Calculated properties

| crystal | system | method | remark | ε_∞ (mean) |
|---|---|---|---|---|
| P42/nmc-phase ZrO2 with 3.12% Sr cation substitution, charge-compensated by vacancies on 1.56% of O sites, plus uncompensated vacancies on another 3.12% of O sites | zero external stress, random alloy modelled by one Zr31SrO61 SQS | DFT (LDA) | not checked against measurements | 6.05 |
| monoclinic Hf0.5Zr0.5O2, space group P21/c, with Sr on 3.12% and W on 3.12% of cation sites | zero external stress, random alloy modelled by one Hf15Zr15SrWO64 SQS | r²SCAN+rVV10 | not checked against measurements | 4.80 |
| ferroelectric orthorhombic HfO2 (space group Pca21) with 3.12% of the anion sites occupied by Se | unstrained Hf32O62Se2 supercell | DFT (LDA) | not checked against measurements | 5.50 |
| monoclinic (P21/c) ZrO2 with La on 12.5% of the cation sites and W on 6.25% of the cation sites | stress-free, one quasi-random Zr26La4W2O64 cell | DFT (r2SCAN) | not checked against measurements; the monoclinic phase is strongly distorted | 4.85 |
| Y,P-codoped polar orthorhombic Hf0.5Zr0.5O2 (Pca2₁) with 6.25% Y and 6.25% P on the cation sites | zero external stress, random alloy modelled by one Hf14Zr14Y2P2O64 SQS | hybrid DFT (HSE06) | not checked against measurements | 4.36 |
| polar orthorhombic (Pca21) ZrO2 with Ge on 6.25% of the cation sites and Ti on 6.25% of the cation sites | stress-free, one quasi-random Zr28Ge2Ti2O64 cell | hybrid DFT (HSE06) | not checked against measurements; the polar phase is strongly distorted | 4.65 |
| charge-compensated Pr-doped tetragonal Hf0.5Zr0.5O2 (P42/nmc) with Pr on 18.8% of cation sites and vacancies on 4.69% of O sites | zero external stress, random alloy modelled by one Hf13Zr13Pr6O61 SQS | hybrid DFT (HSE06) | not checked against measurements; the tetragonal cell is distorted, and is tetragonal only on average; the cell is held, and may deform if free; nearer to cubic than to tetragonal | 4.45 |
| t-phase HfO2 (space group P42/nmc) with 6.25 cation% La and 6.25 cation% P | zero external stress, random alloy modelled by one Hf28La2P2O64 SQS | r²SCAN+rVV10 | not checked against measurements; the tetragonal cell is distorted, and is tetragonal only on average; the cell is held, and may deform if free | 4.60 |